DFT results

At the r²SCAN level, YAlTeO6 (P-31c) shows an a-axis lattice thermal conductivity at 300 K (r2SCAN, phonon BTE) of 12.59 W/m-K, a κL along b at 300 K (r2SCAN, phonon BTE) of 12.59 W/m-K, a c-axis phonon thermal conductivity κph at T = 300 K (Boltzmann transport equation, r²SCAN meta-GGA) of 9.87 W/m-K, a phonon mean free path at 50% cumulative lattice thermal conductivity at 300 K (BTE, r2SCAN) of 46.4 nm, a mean κ_lat at 300 K with no phonon–isotope scattering (r2SCAN phonon BTE) of 11.79 W/m-K and a four-phonon contribution to the total scattering rate of heat-carrying phonons at 300 K (BTE, r2SCAN) of 2.5 %. At the r2SCAN+rVV10 level, La3InSe6 (Cmc21) shows an a-axis lattice thermal conductivity at 300 K (r2SCAN, phonon BTE) of 2.24 W/m-K, a κL along b at 300 K (r2SCAN, phonon BTE) of 1.85 W/m-K, a c-axis phonon thermal conductivity κph at T = 300 K (Boltzmann transport equation, r²SCAN meta-GGA) of 2.34 W/m-K, a phonon mean free path at 50% cumulative lattice thermal conductivity at 300 K (BTE, r2SCAN) of 60.6 nm, a mean κ_lat at 300 K with no phonon–isotope scattering (r2SCAN phonon BTE) of 2.16 W/m-K and a four-phonon contribution to the total scattering rate of heat-carrying phonons at 300 K (BTE, r2SCAN) of 5.1 %. According to r²SCAN, Li2Cd5O5 (C2/m, no. 12) (remark: without scattering by electrons; metallic, and in good metals electrons carry most of the heat; the lattice part leaves out scattering by electrons, so may be too high) has an a-axis lattice thermal conductivity at 300 K (r2SCAN, phonon BTE) of 3.21 W/m-K, a κL along b at 300 K (r2SCAN, phonon BTE) of 3.92 W/m-K, a c-axis phonon thermal conductivity κph at T = 300 K (Boltzmann transport equation, r²SCAN meta-GGA) of 1.70 W/m-K, a mean κ_lat at 300 K with no phonon–isotope scattering (r2SCAN phonon BTE) of 2.96 W/m-K and a largest principal value of the r2SCAN BTE lattice thermal conductivity tensor at 300 K of 3.92 W/m-K. According to r2SCAN+rVV10, Ag2CdSnTe4 (I-42m, no. 121) has an a-axis lattice thermal conductivity at 300 K (r2SCAN, phonon BTE) of 1.00 W/m-K, a κL along b at 300 K (r2SCAN, phonon BTE) of 1.00 W/m-K, a c-axis phonon thermal conductivity κph at T = 300 K (Boltzmann transport equation, r²SCAN meta-GGA) of 0.83 W/m-K, a phonon mean free path at 50% cumulative lattice thermal conductivity at 300 K (BTE, r2SCAN) of 18.2 nm, a mean κ_lat at 300 K with no phonon–isotope scattering (r2SCAN phonon BTE) of 0.95 W/m-K and a four-phonon contribution to the total scattering rate of heat-carrying phonons at 300 K (BTE, r2SCAN) of 35.7 %. At the r2SCAN+rVV10 level, Hg2ZnSe2S (Cmc21, no. 36) shows an a-axis lattice thermal conductivity at 300 K (r2SCAN, phonon BTE) of 0.40 W/m-K, a κL along b at 300 K (r2SCAN, phonon BTE) of 0.42 W/m-K, a c-axis phonon thermal conductivity κph at T = 300 K (Boltzmann transport equation, r²SCAN meta-GGA) of 0.59 W/m-K, a phonon mean free path at 50% cumulative lattice thermal conductivity at 300 K (BTE, r2SCAN) of 5.8 nm, a mean κ_lat at 300 K with no phonon–isotope scattering (r2SCAN phonon BTE) of 0.47 W/m-K and a four-phonon contribution to the total scattering rate of heat-carrying phonons at 300 K (BTE, r2SCAN) of 40.7 %. At the r²SCAN level, wurtz-stannite copper zinc silicon sulfide shows an a-axis lattice thermal conductivity at 300 K (r2SCAN, phonon BTE) of 7.62 W/m-K, a κL along b at 300 K (r2SCAN, phonon BTE) of 6.52 W/m-K, a c-axis phonon thermal conductivity κph at T = 300 K (Boltzmann transport equation, r²SCAN meta-GGA) of 8.58 W/m-K, a phonon mean free path at 50% cumulative lattice thermal conductivity at 300 K (BTE, r2SCAN) of 199.1 nm, a mean κ_lat at 300 K with no phonon–isotope scattering (r2SCAN phonon BTE) of 7.63 W/m-K and a r2SCAN four-phonon scattering fraction for heat-carrying modes at 300 K of 13.5 %. According to r²SCAN, indium disilicate (C2/m, no. 12) has an a-axis lattice thermal conductivity at 300 K (r2SCAN, phonon BTE) of 9.18 W/m-K, a κL along b at 300 K (r2SCAN, phonon BTE) of 7.82 W/m-K, a c-axis phonon thermal conductivity κph at T = 300 K (Boltzmann transport equation, r²SCAN meta-GGA) of 10.64 W/m-K, a phonon mean free path at 50% cumulative lattice thermal conductivity at 300 K (BTE, r2SCAN) of 53.3 nm, a mean κ_lat at 300 K with no phonon–isotope scattering (r2SCAN phonon BTE) of 9.30 W/m-K and a four-phonon contribution to the total scattering rate of heat-carrying phonons at 300 K (BTE, r2SCAN) of 12.0 %. At the r2SCAN+rVV10 level, BiSbTeSe2 (R3m, no. 160) shows an a-axis lattice thermal conductivity at 300 K (r2SCAN, phonon BTE) of 2.15 W/m-K, a κL along b at 300 K (r2SCAN, phonon BTE) of 2.15 W/m-K, a c-axis phonon thermal conductivity κph at T = 300 K (Boltzmann transport equation, r²SCAN meta-GGA) of 0.73 W/m-K, a phonon mean free path at 50% cumulative lattice thermal conductivity at 300 K (BTE, r2SCAN) of 26.0 nm, a mean κ_lat at 300 K with no phonon–isotope scattering (r2SCAN phonon BTE) of 1.68 W/m-K and a four-phonon contribution to the total scattering rate of heat-carrying phonons at 300 K (BTE, r2SCAN) of 6.9 %. At the r2SCAN+rVV10 level, pyrite-type MgSe2 (Pa-3) shows an a-axis lattice thermal conductivity at 300 K (r2SCAN, phonon BTE) of 7.40 W/m-K, a κL along b at 300 K (r2SCAN, phonon BTE) of 7.40 W/m-K, a c-axis phonon thermal conductivity κph at T = 300 K (Boltzmann transport equation, r²SCAN meta-GGA) of 7.40 W/m-K, a phonon mean free path at 50% cumulative lattice thermal conductivity at 300 K (BTE, r2SCAN) of 42.3 nm, a mean κ_lat at 300 K with no phonon–isotope scattering (r2SCAN phonon BTE) of 8.00 W/m-K and a four-phonon contribution to the total scattering rate of heat-carrying phonons at 300 K (BTE, r2SCAN) of 9.8 %. In experiments on GaN (P63mc), the thermal conductivity is 2 W/(cm K) (single crystal, 1e+18 carriers per cm³, in the basal plane, 298 K, n-type, laser flash) and the thermal conductivity is 2 W/(cm K) (single crystal, 1e+18 carriers per cm³, along c, 298 K, n-type, laser flash). According to r²SCAN, zinc-blende GaN (F-43m) has an a-axis lattice thermal conductivity at 300 K (r2SCAN, phonon BTE) of 224.11 W/m-K, a κL along b at 300 K (r2SCAN, phonon BTE) of 224.11 W/m-K, a c-axis phonon thermal conductivity κph at T = 300 K (Boltzmann transport equation, r²SCAN meta-GGA) of 224.11 W/m-K, a phonon mean free path at 50% cumulative lattice thermal conductivity at 300 K (BTE, r2SCAN) of 291.0 nm, a mean κ_lat at 300 K with no phonon–isotope scattering (r2SCAN phonon BTE) of 323.23 W/m-K and a four-phonon contribution to the total scattering rate of heat-carrying phonons at 300 K (BTE, r2SCAN) of 6.0 %. According to r²SCAN, In3AsTe3 (Cm, no. 8) (remark: without scattering by electrons) has an a-axis lattice thermal conductivity at 300 K (r2SCAN, phonon BTE) of 1.94 W/m-K, a κL along b at 300 K (r2SCAN, phonon BTE) of 3.48 W/m-K, a c-axis phonon thermal conductivity κph at T = 300 K (Boltzmann transport equation, r²SCAN meta-GGA) of 1.87 W/m-K, a mean κ_lat at 300 K with no phonon–isotope scattering (r2SCAN phonon BTE) of 2.43 W/m-K and a largest principal value of the r2SCAN BTE lattice thermal conductivity tensor at 300 K of 3.48 W/m-K. According to r2SCAN+rVV10, Y4AuTe3 (Cmmm) (remark: without scattering by electrons; metallic, and in good metals electrons carry most of the heat; the lattice part leaves out scattering by electrons, so may be too high) has an a-axis lattice thermal conductivity at 300 K (r2SCAN, phonon BTE) of 9.93 W/m-K, a κL along b at 300 K (r2SCAN, phonon BTE) of 7.37 W/m-K, a c-axis phonon thermal conductivity κph at T = 300 K (Boltzmann transport equation, r²SCAN meta-GGA) of 9.49 W/m-K, a mean κ_lat at 300 K with no phonon–isotope scattering (r2SCAN phonon BTE) of 9.09 W/m-K and a largest principal value of the r2SCAN BTE lattice thermal conductivity tensor at 300 K of 9.93 W/m-K. According to r2SCAN+rVV10, InGeSe3 (P-31m, no. 162) has an a-axis lattice thermal conductivity at 300 K (r2SCAN, phonon BTE) of 4.56 W/m-K, a κL along b at 300 K (r2SCAN, phonon BTE) of 4.56 W/m-K, a c-axis phonon thermal conductivity κph at T = 300 K (Boltzmann transport equation, r²SCAN meta-GGA) of 1.28 W/m-K, a phonon mean free path at 50% cumulative lattice thermal conductivity at 300 K (BTE, r2SCAN) of 51.6 nm, a mean κ_lat at 300 K with no phonon–isotope scattering (r2SCAN phonon BTE) of 3.50 W/m-K and a four-phonon contribution to the total scattering rate of heat-carrying phonons at 300 K (BTE, r2SCAN) of 6.6 %. At the r²SCAN level, Cu2BeSnTe4 (I-4, no. 82) shows an a-axis lattice thermal conductivity at 300 K (r2SCAN, phonon BTE) of 8.71 W/m-K, a κL along b at 300 K (r2SCAN, phonon BTE) of 8.71 W/m-K, a c-axis phonon thermal conductivity κph at T = 300 K (Boltzmann transport equation, r²SCAN meta-GGA) of 7.74 W/m-K, a phonon mean free path at 50% cumulative lattice thermal conductivity at 300 K (BTE, r2SCAN) of 108.4 nm, a mean κ_lat at 300 K with no phonon–isotope scattering (r2SCAN phonon BTE) of 8.59 W/m-K and a four-phonon contribution to the total scattering rate of heat-carrying phonons at 300 K (BTE, r2SCAN) of 13.4 %. According to r²SCAN, cadmium orthogermanate (P4322, no. 95) has an a-axis lattice thermal conductivity at 300 K (r2SCAN, phonon BTE) of 6.30 W/m-K, a κL along b at 300 K (r2SCAN, phonon BTE) of 6.30 W/m-K, a c-axis phonon thermal conductivity κph at T = 300 K (Boltzmann transport equation, r²SCAN meta-GGA) of 6.39 W/m-K, a phonon mean free path at 50% cumulative lattice thermal conductivity at 300 K (BTE, r2SCAN) of 121.1 nm, a mean κ_lat at 300 K with no phonon–isotope scattering (r2SCAN phonon BTE) of 6.40 W/m-K and a four-phonon contribution to the total scattering rate of heat-carrying phonons at 300 K (BTE, r2SCAN) of 4.1 %. At the r²SCAN level, pyrochlore La2Hf2O7 (Fd-3m) shows an a-axis lattice thermal conductivity at 300 K (r2SCAN, phonon BTE) of 2.92 W/m-K, a κL along b at 300 K (r2SCAN, phonon BTE) of 2.92 W/m-K, a c-axis phonon thermal conductivity κph at T = 300 K (Boltzmann transport equation, r²SCAN meta-GGA) of 2.92 W/m-K, a phonon mean free path at 50% cumulative lattice thermal conductivity at 300 K (BTE, r2SCAN) of 26.0 nm, a mean κ_lat at 300 K with no phonon–isotope scattering (r2SCAN phonon BTE) of 2.92 W/m-K and a four-phonon contribution to the total scattering rate of heat-carrying phonons at 300 K (BTE, r2SCAN) of 14.9 %. According to r2SCAN+rVV10, ZrGe2O6 (P-31m, no. 162) has an a-axis lattice thermal conductivity at 300 K (r2SCAN, phonon BTE) of 19.15 W/m-K, a κL along b at 300 K (r2SCAN, phonon BTE) of 19.15 W/m-K, a c-axis phonon thermal conductivity κph at T = 300 K (Boltzmann transport equation, r²SCAN meta-GGA) of 17.27 W/m-K, a phonon mean free path at 50% cumulative lattice thermal conductivity at 300 K (BTE, r2SCAN) of 57.6 nm, a mean κ_lat at 300 K with no phonon–isotope scattering (r2SCAN phonon BTE) of 19.02 W/m-K and a four-phonon contribution to the total scattering rate of heat-carrying phonons at 300 K (BTE, r2SCAN) of 2.2 %. At the r²SCAN level, MnWO4 (P2/c) (remark: without scattering by spins) shows an a-axis lattice thermal conductivity at 300 K (r2SCAN, phonon BTE) of 5.19 W/m-K, a κL along b at 300 K (r2SCAN, phonon BTE) of 3.67 W/m-K, a c-axis phonon thermal conductivity κph at T = 300 K (Boltzmann transport equation, r²SCAN meta-GGA) of 7.84 W/m-K, a mean κ_lat at 300 K with no phonon–isotope scattering (r2SCAN phonon BTE) of 5.59 W/m-K and a largest principal value of the r2SCAN BTE lattice thermal conductivity tensor at 300 K of 7.89 W/m-K. In experiments on GaSb (F-43m), the thermal conductivity is 0.33 W/(cm K) (cubic, 300 K) and the thermal conductivity is 0.35 W/(cm K) (zincblende, 300 K). According to r2SCAN+rVV10, gallium antimonide-I has an a-axis lattice thermal conductivity at 300 K (r2SCAN, phonon BTE) of 37.70 W/m-K, a κL along b at 300 K (r2SCAN, phonon BTE) of 37.70 W/m-K, a c-axis phonon thermal conductivity κph at T = 300 K (Boltzmann transport equation, r²SCAN meta-GGA) of 37.70 W/m-K, a phonon mean free path at 50% cumulative lattice thermal conductivity at 300 K (BTE, r2SCAN) of 480.3 nm, a mean κ_lat at 300 K with no phonon–isotope scattering (r2SCAN phonon BTE) of 38.66 W/m-K and a four-phonon contribution to the total scattering rate of heat-carrying phonons at 300 K (BTE, r2SCAN) of 22.0 %. According to r²SCAN, BeZnSi2As4 (I-4, no. 82) has an a-axis lattice thermal conductivity at 300 K (r2SCAN, phonon BTE) of 40.42 W/m-K, a κL along b at 300 K (r2SCAN, phonon BTE) of 40.42 W/m-K, a c-axis phonon thermal conductivity κph at T = 300 K (Boltzmann transport equation, r²SCAN meta-GGA) of 36.43 W/m-K, a phonon mean free path at 50% cumulative lattice thermal conductivity at 300 K (BTE, r2SCAN) of 420.0 nm, a mean κ_lat at 300 K with no phonon–isotope scattering (r2SCAN phonon BTE) of 40.91 W/m-K and a four-phonon contribution to the total scattering rate of heat-carrying phonons at 300 K (BTE, r2SCAN) of 7.9 %. According to r2SCAN+rVV10, lanthanum oxyiodide (P4/nmm, no. 129) has an a-axis lattice thermal conductivity at 300 K (r2SCAN, phonon BTE) of 8.46 W/m-K, a κL along b at 300 K (r2SCAN, phonon BTE) of 8.46 W/m-K, a c-axis phonon thermal conductivity κph at T = 300 K (Boltzmann transport equation, r²SCAN meta-GGA) of 1.14 W/m-K, a phonon mean free path at 50% cumulative lattice thermal conductivity at 300 K (BTE, r2SCAN) of 31.9 nm, a mean κ_lat at 300 K with no phonon–isotope scattering (r2SCAN phonon BTE) of 6.02 W/m-K and a four-phonon contribution to the total scattering rate of heat-carrying phonons at 300 K (BTE, r2SCAN) of 10.0 %. According to r²SCAN, SrTi4O9 (P4/n, no. 85) has an a-axis lattice thermal conductivity at 300 K (r2SCAN, phonon BTE) of 7.91 W/m-K, a κL along b at 300 K (r2SCAN, phonon BTE) of 7.91 W/m-K, a c-axis phonon thermal conductivity κph at T = 300 K (Boltzmann transport equation, r²SCAN meta-GGA) of 3.49 W/m-K, a phonon mean free path at 50% cumulative lattice thermal conductivity at 300 K (BTE, r2SCAN) of 45.7 nm, a mean κ_lat at 300 K with no phonon–isotope scattering (r2SCAN phonon BTE) of 6.50 W/m-K and a four-phonon contribution to the total scattering rate of heat-carrying phonons at 300 K (BTE, r2SCAN) of 5.2 %. According to r²SCAN, CaNb4O10 (P1, no. 1) has an a-axis lattice thermal conductivity at 300 K (r2SCAN, phonon BTE) of 3.47 W/m-K, a κL along b at 300 K (r2SCAN, phonon BTE) of 3.65 W/m-K, a c-axis phonon thermal conductivity κph at T = 300 K (Boltzmann transport equation, r²SCAN meta-GGA) of 3.05 W/m-K, a phonon mean free path at 50% cumulative lattice thermal conductivity at 300 K (BTE, r2SCAN) of 23.5 nm, a mean κ_lat at 300 K with no phonon–isotope scattering (r2SCAN phonon BTE) of 3.32 W/m-K and a four-phonon contribution to the total scattering rate of heat-carrying phonons at 300 K (BTE, r2SCAN) of 11.9 %. When GaSb0.75As0.25 (alloy, F-43m) is measured, the thermal conductivity is 0.058 W/(cm K) (ceramic, 300 K, total, hot pressed). According to r2SCAN+rVV10, ordered GaSb0.75As0.25 (I-42m, no. 121) has an a-axis lattice thermal conductivity at 300 K (r2SCAN, phonon BTE) of 22.94 W/m-K, a κL along b at 300 K (r2SCAN, phonon BTE) of 22.94 W/m-K, a c-axis phonon thermal conductivity κph at T = 300 K (Boltzmann transport equation, r²SCAN meta-GGA) of 19.94 W/m-K, a phonon mean free path at 50% cumulative lattice thermal conductivity at 300 K (BTE, r2SCAN) of 255.9 nm, a mean κ_lat at 300 K with no phonon–isotope scattering (r2SCAN phonon BTE) of 22.28 W/m-K and a four-phonon contribution to the total scattering rate of heat-carrying phonons at 300 K (BTE, r2SCAN) of 12.0 %.